First-principles data

At the r2SCAN+U level, CaBiCrO5 [Pbca] shows a bulk modulus of 72 GPa.
According to r2SCAN, Ti3Sc2Ge4 [No. 14] has a bulk modulus of 114 GPa.
According to r2SCAN, BaRh2Si2 [P21/c] has a bulk modulus of 111 GPa.
According to r2SCAN+rVV10, In2Zn3Te6 [No. 5] has a bulk modulus of 38 GPa.
According to r2SCAN, WScSi [No. 189] has a bulk modulus of 156 GPa.
At the r2SCAN level, Ta3GeC [No. 63] shows a bulk modulus of 243 GPa.
According to r2SCAN, NbSi [No. 62] has a bulk modulus of 197 GPa.
At the r2SCAN+rVV10 level, BeAg2SiS4 [No. 82] shows a bulk modulus of 78 GPa.
According to r2SCAN, Zr8C4O3 [No. 166] has a bulk modulus of 196 GPa.
At the r2SCAN level, Ta2S3 [No. 11] shows a bulk modulus of 95 GPa.
According to r2SCAN+U, FeCd2SbO6 [No. 146] has a bulk modulus of 157 GPa.
At the r2SCAN+rVV10 level, CdHg2Se2S [No. 36] shows a bulk modulus of 56 GPa.